DFT results

Within BEEF-vdW, Al substituting for Sn (site 5 of 5) in Zr4NbNi5Sn5 (R3m) (1 in 15) is found to have a DOS within ~0.4 eV of EF of 0.275 states/eV per atom.